DFT results

orthorhombic AgCa₃Na₂Sb₃ in Amm2, no. 38 was studied in a calculation of effective masses (r²SCAN on HSE06's structure, without spin-orbit coupling), where its average effective mass of holes equals 0.35 m_0, its electron effective mass for density of states calculations equals 0.56 m_0, its electron effective mass in the lightest direction equals 0.16 m_0, its effective electron mass m_n* in the direction of largest mass equals 1.33 m_0, its energy separation to the next conduction band at the CBM equals 0.31 eV and its hole density-of-states effective mass equals 0.53 m_0.
Within r²SCAN, averaged at 300 K, orthorhombic SnSrO₃ in Imma, no. 74 is found to have an average effective mass of holes of 1.80 m_0.
Within HSE06, rhombohedral TaInO₃ in R-3, no. 148 is found to have a calculated band gap E_g of 2.30 eV.
RuGaSb in F-43m was studied in PBEsol, where its average volume per atom equals 18.9 Å^3/atom.
tetragonal Y₂CaH₄O₂ in I4/mmm, no. 139 was studied in r2SCAN, where its total magnetic moment per atom equals 0.00 μ_B/atom.
Within r²SCAN+rVV10, orthorhombic AlCuLi₂As₂ in Ibam, no. 72 is found to have an average volume per atom of 16.6 Å^3/atom.
cubic IrBiTe in P2₁3, no. 198 was studied in r2SCAN, where its average volume per atom equals 23.6 Å^3/atom.
Within r2SCAN, monoclinic SnCaP₂Se₆ in P2₁, no. 4 is found to have a total magnetic moment per atom of 0.00 μ_B/atom.